1. amorphous In-Ga oxide (In:Ga = 1:2), O atom (bonded to 3 In; 3.55 Å from the defect) at an O vacancy holding two H (charge +2; as one H on metal and a hydroxyl; the missing O was bonded to 3 Ga; nearest metals Ga at 1.8 Å, Ga at 2.3 Å, Ga at 2.7 Å, Ga at 3.0 Å and Ga at 3.0 Å): r²SCAN (remark: not checked against measurements; a learned potential made the glass; without the cell's charged background, about 0.2 eV higher per unit of positive charge; with the core hole its sign may differ) initial-state O 1s binding energy relative to the average for oxygen in the defect-free film -0.27 eV, O 1s BE shift (initial state only, same atom, defective minus pristine) 0.03 eV
2. reaction Rh(EtCp)(cod)* + O* → Rh(cyclo[CH2CH2CHCHCH2CHCHCH])(EtCp)* + OH* on Rh(211) precovered with 7.9 O per nm², 1.78 nm² cell, cod: 1,5-cyclooctadiene: r2SCAN+rVV10//rev-vdW-DF2 (remark: the same calculation in rev-vdW-DF2 missed its lab check on clean surfaces' barriers; the layer rearranges into a higher form than its reference, and a lower one may exist; the slab's lower magnetic state isn't used; it binds differently on the clean surface; the clean surface's cell may differ in width) transition-state destabilisation relative to the clean surface, both energies referenced to the gas (positive = less stable) 2.17 eV
3. bare rutile SnO2(110), ligand transfer O* + SiF4 → O-SiF3* + F*, which hands F to a top Sn atom (originally bonded to 5 O), 1.29 nm² cell: rev-vdW-DF2//r2SCAN+rVV10 (remark: not checked against measurements; sensitive to the slab's thickness) binding energy of the reactant on the surface before reaction (negative if bound) -0.60 eV, reaction energy from the separated reactants to the product -1.46 eV, energy change of reaction from isolated reactants to product, best site found -1.45 eV
4. β-Si3N4 in P63/m, Hf on Si's site next to a vacancy of N, on the N site with 3 Si neighbours at a mean 1.73 Å, net spin 1 μB at charge +2 and 0 μB at charge +1: r²SCAN (remark: one charge is never the lowest (negative U); one vibration describes it poorly; one charge would lose its carrier to a band; from an extrapolated curve; such values missed their lab check) mean number of phonons emitted (Huang–Rhys factor) on relaxing in charge state +2 from the charge +1 geometry 43